Computed values

compound; space group; system; method; result
wurtzite AlN; -; vanadium at the Al position, charge -1, spin 3/2, about C1 symmetry; r2SCAN on HSE06 geometries; "net spin on all the Al atoms 0.20 electrons; net spin on all the N atoms 0.29 electrons; net spin on all the V atoms 2.51 electrons"
alpha-Al2O3; R-3c, No. 167; C_Al-Ga_Al, charge +3, spin 1, about C1 symmetry; PBEsol on HSE06 geometries; "net spin on all the Al atoms -0.02 electrons; net spin on all the C atoms 0.00 electrons; net spin on all the Ga atoms 0.00 electrons; net spin on all the O atoms 2.02 electrons"